formula & symmetry & theory & result \\
\hline
monoclinic Na1 O4 Rb1 Zn3 & Cm, No. 8 & DFT-r2SCAN & magnetic moment per atom 0.00 μ_B/atom \\
tetragonal Bi1 Li2 Sn1 & P4/mmm, No. 123 & r2SCAN+rVV10 & solar absorptance α$_{s}$ (flat surface) 15 %; plasmonic quality factor −ε$_{1}$/ε$_{2}$ at 633 nm 5.35; daylight transmittance at a film thickness of 10 nm 49 % \\
hexagonal Al1 C2 Ge1 V4 & P-6m2, No. 187 & DFT-PBEsol & smallest principal value of the phonon-limited resistivity tensor at 300 K 11.80 μΩ-cm; ρ$_{max}$/ρ$_{min}$ over crystal directions 4.75; phonon-limited electrical resistivity at 77 K from the Ziman formula 1.30 μΩ-cm; temperature coefficient of the phonon-limited resistivity at 300 K 0.44 % per K; Drude relaxation time at 300 K 20.4 fs; DFT-PBEsol intraband plasma frequency 3.87 eV \\
orthorhombic Cd1 Cl1 & Cmc2$_{1}$, No. 36 & r2SCAN+rVV10 & E$_{form}$ -1.00 eV/atom \\